Calculated properties

With PBEsol, we obtain for ZrSb (space group P2$_1$3, No. 198) (geometry optimized at the r²SCAN level) an average Fermi velocity of 5.26 ×10⁵ m/s. Calculations on SrAg2Ge2 (space group I4/mmm) (r2SCAN structure) with LAK yield an average Fermi velocity of 9.10 ×10⁵ m/s. With LAK, we obtain for NaCl-type ScAs (geometry optimized at the r²SCAN level) an average Fermi velocity of 7.12 ×10⁵ m/s. With LAK, we obtain for NaTl (space group P6$_3$/mmc, No. 194) (geometry optimized at the r²SCAN level) an average Fermi velocity of 5.63 ×10⁵ m/s. Calculations on CaAuAl (space group Pnma, No. 62) (crystal structure from r2SCAN, cell edges b, a, c in order of increasing length) with r2SCAN yield an average Fermi velocity of 6.71 ×10⁵ m/s. With HSE06, we obtain for Al$_6$Re (space group Cmcm, No. 63) (crystal structure from r2SCAN, cell edges b, a, c in order of increasing length) an average Fermi velocity of 6.78 ×10⁵ m/s. With r2SCAN+SOC, we obtain for B19 MoIr (space group Pmma) (r2SCAN structure, axes b < a < c) an average Fermi velocity of 6.24 ×10⁵ m/s. Calculations on K$_3$Au$_5$Pb (space group Imma, No. 74) (r2SCAN cell and atomic positions, with b > c > a) with r2SCAN yield an average Fermi velocity of 6.29 ×10⁵ m/s.